Computed values

We ran r²SCAN on C bound to the Ta vacancy in tantalum disilicide (space group #180) (C next to 4 Si) (remark: rough, from a coarse k-mesh) and found that its relaxation volume ΔV_rel is -0.6 Å^3. We ran CCSD(T)//ωB97X-D3(BJ) on the gas-phase dissociative ionization e⁻ + TiF3(NMe2) → TiF2(NMe2) + F⁺ + 2 e⁻ (remark: not checked against measurements; some of this molecule's thresholds have a large triples correction) and found that its thermodynamic threshold energy at 0 K is 23.27 eV. When the aqueous cleavage of the Al-O bond of Al(OH)2(H2O)-OSi(OH)3 (a cluster model of a silicate of Al) by OH⁻ (3 further explicit waters, etchant at 1 mol/L, hydrolysis) is calculated with ωB97M-V/SMD//B3LYP-D4 (remark: this method missed its lab check; the metal has fewer neighbors than in many solids, so may react far more easily than its film; the metal may hold too few waters; ωB97M-V's barriers on metals are below measured ones; forms with a further bridge, which can be much lower, were left out), the ΔG‡ component at 25 °C from the electronic energy in vacuum is 70.6 kJ/mol, the continuum solvation component of the Gibbs free energy barrier at 25 °C is -14.5 kJ/mol, the zero-point correction to the Gibbs free energy barrier at 25 °C is -5.4 kJ/mol, the ΔH_therm contribution to ΔG‡(25 °C) is -1.3 kJ/mol and the entropic component of the activation free energy (−TΔS, 25 °C) is 2.9 kJ/mol. We ran r²SCAN on a Ga atom (bonded to 4 O; 3.75 Å from the defect) at an O vacancy holding two H (charge 0; as two H on metals; the missing O was bonded to 2 Ga and 1 Zn; nearest metals Ga at 1.7 Å, Zn at 1.8 Å, Ga at 2.1 Å, Ga at 3.0 Å and Ga at 3.3 Å) in amorphous GaZnO_x (Ga/Zn = 2/1) (remark: not checked against measurements; a learned potential made the glass; with the core hole its sign may differ) and found that its Ga 1s XPS binding energy shift (initial-state approximation) referenced to the mean of all Ga sites in the defect-free film is -0.18 eV and its change in the atom's initial-state Ga 1s binding energy on introducing the defect is -0.09 eV. When Mg diffusion via vacancies in TiRu (space group #221) (on Ti's site, paired with a vacancy of Ti) is calculated with r²SCAN (remark: not checked against measurements; an upper bound; activation energies built on it missed their lab check), the migration barrier in all three dimensions is 2.63 eV and the highest saddle-point energy for solute jumps, relative to the most stable solute–vacancy pair is 2.09 eV. We ran RPBE on barium metatitanate (space group #99) (tetragonal perovskite structure, in shear on (010) along [101], other stresses relaxed) (remark: in r2SCAN the structure is unstable, or nearly so, even before it's strained) and found that its shear stress (true) at 1.4% applied shear strain is 0.08 GPa. When Ni(tmeda)Cl adsorbed on Ni/Si-terminated NiSi(010) (axes b < a < c) (tmeda: tetramethylethylenediamine) is calculated with RPBE//rev-vdW-DF2 (remark: the same calculation in rev-vdW-DF2 missed its lab check; may include a sideways shift of the top layer, which this method favours), the formation energy with Ni(s), CH₄(g), NH₃(g), HCl(g) and H₂(g) as reference species is 6.04 eV. We ran r²SCAN on gallium on the silicon sublattice at the C-core 90° Shockley partial dislocation in carborundum (space group #216) (Burgers vector 1/6⟨112⟩, line along ⟨110⟩, glide plane (111), core structure: glide set, with the double-period reconstruction, one defect per 12.3 Å of line) (remark: this method missed its lab check in Si) and found that its segregation energy to the dislocation with E_F at VBM + 0.52 eV, sign chosen so that positive means attraction is 0.53 eV and its segregation energy to the dislocation with E_F at VBM + 1.72 eV, sign chosen so that positive means attraction is 0.53 eV. When F on O's site next to Li on Ga's site in beta-Ga2O3 (space group C2/m) (charge -1, on the O site with 3 Ga at 1.84 to 1.94 Å and the Ga site with 4 O at 1.84 to 1.87 Å, atom: F with 1 Li at 1.98 Å, 2 Ga at 2.01 Å and 1 O at 2.56 Å, part of the defect) is calculated with r2SCAN ΔSCF (remark: such values missed their lab check, which had only other elements), the F 1s BE shift referenced to the fluorine-on-oxygen defect with charge +1 is -1.38 eV, the initial-state F 1s binding-energy shift with respect to the F_O defect with charge +1 is -1.56 eV and the final-state relaxation contribution to the F 1s BE shift (reference: F on the O sublattice at charge +1) is 0.18 eV. We ran LC-ωPBE-D3(BJ)/SMD//B3LYP-D4 on Ge-Ge scission by OH⁻(aq) (Ge model cluster: Ge(GeH₃)(OH)₂-GeH₃) (4 further explicit waters, etchant at 1 mol/L, associative path) (remark: this method missed its lab check; the change with temperature is unreliable; ωB97M-V's barriers for Ge and SiGe are far above those from measured etch rates) and found that its log10 of the reaction rate per bond in 1/s from the Eyring equation at 80 °C with 1 M etchant is -0.4. We ran PBEsol on r2SCAN geometries on an interstitial Ni in porous organosilicate glass (SiCOH) (methyl:Si ratio 2:3) (charge +1, mean over cells) (remark: not checked against measurements; the glass is a bond-switching model) and found that its energy barrier to migrate 10 Å from the most stable site is 0.94 eV. When the gas-phase addition MoOCl3 + Si2H6 → Mo(SiH3O)(SiH3)Cl3 is calculated with r2SCAN-D4//ωB97X-D3(BJ) (ωB97X-V for some structures) (remark: not checked against measurements), the activation enthalpy at 298 K relative to the separated reactants on the doublet surface is 73.7 kJ/mol. When Al incorporated on the Y sublattice adjacent to Hf incorporated on the Y sublattice in cubic yttrium sesquioxide (space group #206) (charge 0, C1 symmetry, local vibrational mode: the 2nd highest of 2 found about its light atoms, mainly a stretch of O-Al) is calculated with r²SCAN (remark: its lab check passed, but had no case like this), the harmonic frequency is 668 cm-1 and the ω_harm (¹⁶O→¹⁸O, one O at 1.81 Å from defect Al) is 649 cm-1. We ran r2SCAN+rVV10 on an individual Pd adatom on the TiN(111) slab whose next-layer N sites are saturated with adsorbed NH (remark: an idealized termination) and found that its nearest N neighbor distance in the transition-state geometry of the most favorable hop is 2.17 angstrom, its height h at the TS of the most favorable hop, above the top atom of the clean surface is 0.40 angstrom, its Bader charge at the transition state of the lowest-barrier hop is 0.11 e and its magnitude of the adatom's Hirshfeld spin moment at the transition state of the lowest-barrier hop is 0.00 Bohr magnetons. When ruthenium monosilicide (space group #221) (in uniaxial strain normal to (100), lateral lattice held) is calculated with r²SCAN (remark: run without spin, though a magnetic state lies lower at the highest stress), the minimum acoustic wave modulus ρv_min² (6% strain in tension) is 42.3 GPa and the minimum acoustic wave modulus ρv_min² (9% strain in tension) is 22.8 GPa. We ran r2SCAN on r2SCAN+rVV10 geometries on a free-standing ZrO₂ slab (parent phase: polar orthorhombic Pca21, orientation: (001), cation layers: 6) (polar axis c, 1×2 cell, with 2 × (OH⁻ added on the positive face and H⁺ added on the negative face), doped with 1 Y for Zr and 1 interstitial H per 53 Å² cell, dopants in the outermost cation layer at the polarization's negative face) (remark: the same calculation in r2SCAN+rVV10 missed its lab check) and found that its Y seg. energy vs. mid-slab position (favourable when negative) is -1.310 eV per Y. When F incorporated on the O sublattice adjacent to a Ge vacancy in α-quartz germanium(IV) oxide (space group #152) (charge 0, spin 1/2, about C1 symmetry, nucleus: O with 1 Ge at 1.77 Å, with the most spin) is calculated with PBEsol on HSE06 geometries, the isotropic part of the ¹⁷O hyperfine tensor is -16.3 MHz, the anisotropic ¹⁷O hyperfine coupling constant b (A∥ = a + 2b) is -114 MHz, the electric quadrupole interaction constant eQV_zz/h of O-17 is -11.4 MHz and the Voronoi spin population of the atom is 0.800 electrons. We ran CCSD(T)//ωB97X-D3(BJ) on the gas-phase dissociative ionization e⁻ + Sn(allyl)Cl3 → Sn(allyl)Cl2 + Cl⁺ + 2 e⁻ (remark: not checked against measurements) and found that its thermodynamic threshold energy at 0 K is 16.59 eV. We ran PBEsol on Hf₀.₅Zr₀.₅O₂:(Al,Ta) in the polar Pca2₁ phase, on 6.25% and 6.25% of cation sites respectively ((001) film at -2% biaxial strain, one quasi-random Hf14Zr14Al2Ta2O64 cell, lowest unconstrained path found for polarization reversal in 32 formula units) (remark: not checked against measurements; the path passes a structure below both polar states) and found that its ferroelectric switching energy barrier is 34.5 meV per formula unit. We ran rev-vdW-DF2 on r2SCAN+rVV10 geometries on the reaction Ge-S + HBr → Ge-Br + H-S of one molecule with one Ge-S bond in GeS₂ (amorphous) (at one 2.22 Å bond picked as typical, with the attacked Ge bonded to 4 S, and the leaving S to 2 Ge at an angle of 106° to the bond) (remark: barely checked against measurements; a learned potential made the glass; probably about 0.2 eV too low, to judge by coupled cluster on molecules; the highest of 2 saddles) and found that its reaction barrier measured from the free molecule and the empty glass is 0.53 eV and its activation energy relative to the molecule's lowest-energy state next to the bond is 0.87 eV. When randomly placed Ir atoms on Mo sites in Mo (space group Im-3m) (12.0 per 100 lattice sites) is calculated with PBEsol, the density of states at the Fermi level is 0.78 states/(eV atom). When the reaction GeH3SiH3(g) + H* → SiH3* + GeH4(g) (exchange with a surface group; the two bonds swap partners) at a surface Ge atom on H-covered Ge(111) (1.25 nm² cell) is calculated with RPBE//r2SCAN+rVV10 (remark: not checked against measurements), the adsorption energy of the reactant before it reacts (negative values mean binding) is 0.17 eV, the reaction energy after desorption of the gaseous product, relative to the separated reactants is -0.06 eV, the energy of reaction from isolated reactants to adsorbed products, before any product desorbs is 0.05 eV and the E_des (product) is -0.11 eV. We ran HSE06 on Pt incorporated on the Ti sublattice in antiferrodistortive strontium titanium trioxide (charge +1, spin 1/2, about C1 symmetry, nucleus: Ti with 6 O at 1.84 to 2.07 Å, 3.98 Å from the atom with the most spin) (remark: hardly checked against measurements for such a metal; some of the distortion may be the host's own) and found that its ⁴⁷Ti Fermi contact term a_iso is 0.66 MHz and its axial component of the ⁴⁷Ti hyperfine tensor, (A∥ − a_iso)/2 is 0.03 MHz. When the surface step CH₂CC(O)O* + O* → CHCC(O)O* + OH* on the (100) face of iridium is calculated with harmonic transition-state theory on r2SCAN+rVV10//rev-vdW-DF2 (remark: the same calculation in rev-vdW-DF2 missed its lab check on barriers), the log10 of the forward rate constant in s⁻¹ at 200 °C, per site at unit coverages is 2.1, the log10 of the forward rate constant in s⁻¹ at 300 °C, per site at unit coverages is 3.9, the log10 of the forward rate constant in s⁻¹ at 400 °C, per site at unit coverages is 5.1 and the log10 of the reverse rate coefficient in s⁻¹ per surface site at 300 °C, for unit coverages of the reacting species is 1.8. When Ca incorporated on the Hf sublattice adjacent to a F interstitial in m-hafnium(IV) oxide (net spin 1 μB at charge -2 and 0 μB at charge -3, in a metastable form at charge -2) is calculated with HSE06 (remark: one charge is never the lowest (negative U); the host also self-traps holes; from an extrapolated curve; such barriers missed their lab check, and real ones can be far lower), the classical hole capture barrier at charge -3 from the configuration coordinate diagram is 0.03 eV and the Marcus barrier for hole capture in charge state -3 is 0.01 eV. When an In atom (bonded to 5 O; to 6 O without the defect; 2.58 Å from the defect) at an O vacancy (charge 0; the missing O was bonded to 4 In; nearest metals In at 1.8 Å, In at 2.0 Å, In at 2.4 Å, In at 2.6 Å and In at 3.3 Å) in amorphous In-Ga oxide (In:Ga = 3:1) is calculated with r²SCAN (remark: such values missed their lab check, which had only other elements; a learned potential made the glass; it may ionize in a larger cell; the sign means little, as η is near 1), the ¹¹⁵In quadrupole coupling C_Q (eQV_zz/h) is -156 MHz and the quadrupole asymmetry parameter η is 0.93. When polar orthorhombic (Pca21) HfO2 with Mg on 6.25% of the cation sites and Mo on 6.25% of the cation sites (stress-free, one quasi-random Hf28Mg2Mo2O64 cell) is calculated with PBEsol (remark: not checked against measurements), the Hill average of the bulk modulus, K_H is 194 GPa and the shear modulus G (VRH) is 102 GPa. When an unsupported 2.29-nm-thick nanosheet with (110) faces, made of platinum dialuminide (space group #225) (11 atomic layers) is calculated with PBEsol on rescaled r2SCAN geometries (remark: not checked against measurements), the energy ΔE above the bulk crystalline phase (T = 0 K) is 0.141 eV atom⁻¹ and the surface excess energy based on nominal area at 0 K is 1.52 J m⁻². When B migration by the interstitial mechanism in CaF2 (space group Fm-3m) (path: the lowest for long-range travel, charge -1) is calculated with HSE06 (remark: a rival form or path lies close; the supercell may bias an open shell's anisotropy; not checked against measurements), the lowest slope of migration energy vs. tensile biaxial strain in the (001) plane among hop orientations is -66 meV/%, the rate of change of the diffusion barrier with equibiaxial tensile strain in the (001) plane, highest value over orientations is 35 meV/%, the lower limit over orientations of the slope of hopping barrier versus tensile strain, uniaxial loading along [110] is -86 meV/% and the maximum strain derivative of the migration barrier over orientations, uniaxial stress along [110] (tensile strain positive) is 52 meV/%. When the band of the bend of OH bonded to Al and In (mixed with the bend of OH bonded to two Zn; the lower in wavenumber of 2 such; one mode per cell) at the reacting site before the step O-AlCl2* + H2O → O-AlCl(OH)* + HCl (earlier: AlCl3 monomer binds at O-H and loses Cl as HCl) on amorphous InGaZnO₄ surface model (OH coverage = 6.9 nm⁻²) (1.2 nm² cell) is calculated with r2SCAN+rVV10 (remark: one small patch, and a learned potential made the glass), the contrib. of named motion to band is 57 %. We ran HSE06 at r2SCAN's lattice on Si incorporated on the Hf sublattice adjacent to Ta incorporated on the Hf sublattice in hafnium zirconate (space group #7) (polar orthorhombic phase, Hf and Zr in alternate (001) planes, charge +1, C1 symmetry, local vibrational mode: the highest of 3, mainly a stretch of O-Si) (remark: its lab check passed, but had no case like this) and found that its harmonic frequency is 902 cm-1. We ran HSE06 on r2SCAN+rVV10 geometries on polar orthorhombic (Pca21) ZrO₂ with In on 6.25% of the cation sites and compensating vacancies on 1.56% of the O sites ((001) film at -2% biaxial strain, one quasi-random Zr30In2O63 cell, uniform polarization reversal with oxygen crossing the cation planes, through Pbcm) (remark: not checked against measurements) and found that its ferroelectric switching energy barrier is 156.8 meV per formula unit.